| crystal | system | functional | remark | initial-state Ga 1s core-level binding energy shift relative to the Ga average in the defect-free film [eV] | initial-state Ga 1s core-level binding energy shift relative to the same atom in the defect-free structure [eV] |
|---|---|---|---|---|---|
| amorphous ternary oxide containing gallium and zinc in a mole ratio of 1 to 1 | Ga atom (bonded to 4 O; 2.59 Å from the defect) at interstitial H (charge +1; as a hydroxyl; nearest metals Ga at 2.4 Å, Ga at 2.5 Å, Ga at 2.6 Å, Zn at 2.9 Å and Zn at 3.1 Å) | r2SCAN | not checked against measurements; a learned potential made the glass; includes a lasting rearrangement of the glass; without the cell's charged background, about 0.2 eV higher per unit of positive charge; with the core hole its sign may differ | 0.12 | -0.09 |